DFT results

Formula & Symmetry & System & Functional & Remark & Result \\
\hline
NbW₂Mo intermetallic & - & thin (010)-oriented layer, ca. 9 Å thick, in the ordered crystal's own setting, outermost Mo sites occupied by Co & GGA-PBEsol & - & workfunction 4.50 eV \\
tungsten titanium molybdenum selenide WTiMo₂Se₈ & Pmm2 & neutral point defect Moᵢ, 24-atom simulation cell, with respect to the elemental phases & OFR2 & doubtful: it includes the strain energy of another functional's geometry & E_form 2.83 eV \\